Simulation summary

wurtzite-structure GaN with 16.7% of its cation sites occupied by Y, (0001) film at -2% biaxial strain, one quasi-random Ga40Y8N48 cell by HSE06 on r2SCAN+rVV10 geometries (remark: this method missed its lab check) -> computed energy gap (counting any defect levels) 3.27 eV
the 180° domain wall on (10-10) in wurtzite MgSe, the zigzag inversion boundary IDB*, at +3% biaxial strain across the polar axis by r2SCAN+rVV10 (remark: not checked against measurements; small changes of the gap are unreliable) -> computed energy gap (of a single domain, on the supercell's k-mesh) 2.96 eV, computed energy gap (with the walls, on the supercell's k-mesh) 2.93 eV, valence-band offset relative to a single domain 0.03 eV, conduction band edge relative to a single domain's 0.00 eV
Cr-doped tetragonal (P42/nmc) ZrO2 with Cr on 6.25% of cation sites and compensating vacancies on 1.56% of O sites, stress-free, one quasi-random Zr30Cr2O63 cell by HSE06 on r2SCAN+rVV10 geometries (remark: not checked against measurements) -> computed energy gap (counting any defect levels) 3.80 eV
wurtzite-structure Al0.83Sc0.17N with 12.5% of its cation sites occupied by In, stress-free, one quasi-random Al34Sc8In6N48 cell by HSE06 (remark: this method missed its lab check) -> computed energy gap (counting any defect levels) 4.24 eV